formula & space group & case & functional & remark & base-10 logarithm of the number of vacancies per host atom needed to bind half of the carbon atoms at 100 °C & base-10 logarithm of the number of vacancies per host atom needed to bind half of the carbon atoms at 400 °C & base-10 logarithm of the number of vacancies per host atom needed to bind half of the carbon atoms at 800 °C \\
\hline
tantalum nitride & P-62m & C at a vacancy trap on the N sublattice & r2SCAN+rVV10 on rescaled r2SCAN geometries & not checked against measurements; the lowest interstitial has a host atom off its site, which may take a high barrier to reach; in the undisturbed crystal it would dissolve less, bind to vacancies much more strongly and perhaps move faster & -60.0 & -33.0 & -20.4 \\